Calculated properties

According to hybrid DFT (HSE06), the N–Sc complex (NO–ScHf) in ferroelectric orthorhombic HfO2 (charge +1, spin 1/2, on the O site with 3 Hf at a mean 2.10 Å, about C1 symmetry, nucleus: O with 3 Hf at 2.04 to 2.13 Å, 2.56 Å from the atom with the most spin) (remark: the electron may be partly the host's own) has an isotropic hyperfine interaction with the oxygen-17 nucleus of -9.62 MHz, a ¹⁷O dipolar hyperfine coupling T (A∥ = a_iso + 2T) of -5.15 MHz, a ¹⁷O quadrupole coupling constant of 1.84 MHz, an asymmetry parameter of the electric-field-gradient (EFG) tensor of 0.13, a site spin magnetisation (Voronoi-cell integration) of 0.030 electrons and a l = 0 projected spin population in the atom's PAW sphere of 0.001 electrons. According to hybrid DFT (HSE06), the Mg–vacancy complex (MgZr–VO) in monoclinic ZrO2 (charge -1, spin 1/2, on the O site with 3 Zr at a mean 2.09 Å, about C1 symmetry, nucleus: O with 4 Zr at 2.12 to 2.27 Å, 4.95 Å from the atom with the most spin) has an isotropic hyperfine interaction with the oxygen-17 nucleus of -6.48 MHz, a ¹⁷O dipolar hyperfine coupling T (A∥ = a_iso + 2T) of -1.12 MHz, a site spin magnetisation (Voronoi-cell integration) of 0.009 electrons, a l = 0 projected spin population in the atom's PAW sphere of 0.001 electrons and a spin-up minus spin-down p occupation in the atom's PAW sphere of 0.004 electrons.